| Crystal | Space group | Functional | DOS at the Fermi level [per eV per atom] |
|---|---|---|---|
| Y7Ir3 | P63mc | r2SCAN meta-GGA | 0.58 |
| BiPt4Te8 | R-3m | r2SCAN+rVV10 | 0.36 |
| YNiP2 | I-4m2 | r2SCAN meta-GGA | 0.31 |
| Zr3S | I-4 | r2SCAN meta-GGA | 0.71 |
| Y2NiPt | Pmc2_1 | r2SCAN meta-GGA | 0.67 |
| MgHfAu6 | C2/m | r2SCAN meta-GGA | 0.32 |
| Sr2Zn3Ga4Al | P-4m2 | r2SCAN meta-GGA | 0.30 |
| Ca2Ni3 | Cmce | r2SCAN meta-GGA | 0.49 |
| Sr2IrO4 | I4/mmm | r2SCAN meta-GGA | 0.30 |
| Ag8Au4Bi | Pmm2 | r2SCAN meta-GGA | 0.27 |
| Fe8Co | I4/mmm | r2SCAN meta-GGA | 0.71 |
| Ca6Au5P | Immm | r2SCAN meta-GGA | 0.41 |
| Ag2Au5Ga | Pbam | r2SCAN meta-GGA | 0.28 |
| EuSn2Br6 | R-3m | r2SCAN+rVV10 | 0.19 |
| Tl3MnSb2Se6 | C2/m | r2SCAN+rVV10 | 0.37 |
| PdPtAl2 | Fm-3m | r2SCAN meta-GGA | 0.30 |
| Mg2Pt3Al | Cmmm | r2SCAN meta-GGA | 0.19 |
| CrVSe5 | P2_1/m | r2SCAN+rVV10 | 0.28 |
| CoRh2Ga8 | C2/m | r2SCAN meta-GGA | 0.35 |
| Mg2Rh5B2As | P4/mbm | r2SCAN meta-GGA | 0.39 |
| CePtAl2 | Cmcm | r2SCAN meta-GGA | 0.59 |
| Sr4RhAg2 | C2/m | r2SCAN meta-GGA | 0.56 |
| La2Ag2Zn3 | C2/m | r2SCAN meta-GGA | 0.58 |
| La2Ni2Ge3 | Cmcm | r2SCAN meta-GGA | 0.42 |
| Rh2Ga3 | P-3m1 | r2SCAN meta-GGA | 0.57 |
| ScAsSe | I4/mmm | r2SCAN meta-GGA | 0.10 |
| HfVFe4 | F-43m | r2SCAN meta-GGA | 0.83 |
| AuGeSi | Amm2 | r2SCAN meta-GGA | 0.16 |
| shandite-type Rh3In2S2 | - | r2SCAN meta-GGA | 0.46 |
| LaRhAl | Pnma | r2SCAN meta-GGA | 0.60 |
| Ca5LaMg6 | Immm | r2SCAN meta-GGA | 0.84 |
| BaRh3Si6 | Cmcm | r2SCAN meta-GGA | 0.31 |